Computed values

DFT (LDA) run on body-centered cubic V (111), slab thickness = 12.0 Å finished: work function Φ = 4.1 eV; vs measured: V (bcc, Im-3m): work function 4.09 eV (thermal work function)